First-principles data

Q: What does r2SCAN+rVV10 give for AgHgSI (No. 19)?
A: The calculated E_gap is 1.8 eV.

Q: What does r2SCAN+rVV10 give for Ba4La3H17 (No. 148)?
A: The magnetization M is 0.0 μ_B/atom.

Q: What does r2SCAN+rVV10 give for BaCaYCuTeSe3 (No. 36)?
A: The bulk modulus K is 53 GPa.

Task: estimate the r2SCAN+rVV10 result for the (0001) PdW18S35 surface (No. 156).
Answer: specific surface energy 0.2 J m⁻²